DFT results

Compound, Case, Theory, Remark, Result
monoclinic Ga2O3, atom: Ga with 4 O at 1.84 to 1.87 Å, r2SCAN ΔSCF, such values missed their lab check, Ga 2p core-level shift with respect to the site-averaged pristine bulk value 0.04 eV
amorphous InGaZnO4, "Ga atom (neighbours O at 1.82, 1.83 and 1.85 Å; H at 1.63 Å; nearest metal Zn at 2.70 Å; 1.63 Å from the defect) at an O vacancy holding two H (charge +2; as one H on metal and a hydroxyl; the missing O was bonded to 1 In, 1 Ga and 1 Zn; nearest metals Zn at 1.9 Å, Ga at 2.0 Å, In at 2.5 Å, Ga at 2.7 Å and Ga at 3.1 Å)", r2SCAN ΔSCF, "not checked against measurements; a learned potential made the glass; without the cell's charged background, about 0.2 eV higher per unit of positive charge", Ga 2p core-level binding energy shift relative to the Ga average in the defect-free film 0.19 eV